First-principles data

Crystal; Case; Functional; Remark; C_Q (e²qQ/h) of ¹⁷O [MHz]
amorphous InGaZnO4 (cooled at 270 K/ps); "O atom (bonded to 2 In and 2 Ga; 2.96 Å from the defect) at interstitial H (charge -1; as H on metal; nearest metals Ga at 1.7 Å, In at 2.0 Å, In at 2.7 Å, Ga at 3.1 Å and Ga at 3.1 Å)"; LAK on r²SCAN geometries; "such values missed their lab check; a learned potential made the glass; usually not the lowest form at this charge"; 1.25